We ran PBE0-D3(BJ)//ωB97X-D3(BJ) on the gas-phase dissociative ionization e⁻ + OtBu → Me2CO⁺ + CH3 + 2 e⁻ (parent molecule: tert-butoxyl radical) (remark: not checked against measurements) and found that its thermochemical onset at 0 K is 9.60 eV.